Calculated properties

formula; symmetry; system; experiment; theory; remark; result
HgAu2Li2Hf; Cm, No. 8; -; -; HSE06; -; theoretical energy band gap 0.00 eV
PtPdB; Pmn2_1, No. 31; 1/1 SL; -; mBEEF; -; DOS within ~0.4 eV of E_F 0.254 states/eV per atom
1T-tantalum disulphide; P-3m1, No. 164; -; TaS2 (phase not stated): formation enthalpy = -354 kJ/mol, or -1.223 eV/atom (298.15 K); HSE06+D3(BJ); -; formation energy from the elements -1.25 eV atom⁻¹
NiCoPtIr3; Pm, No. 6; 1/1 SL; -; r2SCAN; doubtful: it includes the strain energy of another functional's geometry; formation energy from the elements 0.08 eV atom⁻¹
Hg2CuLa; Cmcm, No. 63; -; -; r2SCAN; doubtful: the result may have an error that comes from the set-up or the analysis; average distance between Hg and its 10 nearest neighbours 3.083 Å
MnCoPt2; P4/mmm; -; -; PET-OMat-S (machine-learned potential); not the ground state; formation energy from the elements -0.25 eV atom⁻¹
VZrCN; Pmma, No. 51; -; -; TPSS; doubtful: it includes the strain energy of another functional's geometry; formation energy from the elements -0.95 eV atom⁻¹
W3Nb; Immm, No. 71; -; -; PBEsol; -; bulk modulus B_0 286 GPa